We ran rev-vdW-DF2 on cyclo[C(CH2CH3)CH2CH2CH2CH]* + * → cyclo[C(CH2CH3)CH2CH2CHCH]* + H* on NiAl(110) (Al/Ni-terminated) and found that its C-H distance in the transition state (breaking bond) is 1.70 Å, its magnitude of the transition state's imaginary frequency (rigid slab) is 919 cm-1, its net Bader charge on the adsorbate in the transition state is -0.22 e and its zero-point correction to the forward barrier is -0.17 eV.
We ran r2SCAN-D4//ωB97X-D3(BJ) on the gas-phase dissociative electron attachment e⁻ + GaMe2(NHMe) → GaMe(NHMe) + CH3⁻ (remark: not checked against measurements) and found that its thermochemical threshold energy at 0 K is 3.15 eV.
When Si–I bond scission in SiI* to give Si* and I* on Ni/Si-terminated NiSi(111) is calculated with optB88-vdW//rev-vdW-DF2 (remark: not checked against measurements), the reaction energy (each species adsorbed separately) is -0.36 eV.
When rock-salt AlN co-doped with 8.33 at.% Zn and 4.17 at.% Ta (cation basis) (no applied stress, one SQS realization with cell contents Al42Zn4Ta2N48) is calculated with LDA (remark: the same calculation in r2SCAN+rVV10 missed its lab check), the energy relative to the wurtzite phase is 235.9 meV per formula unit.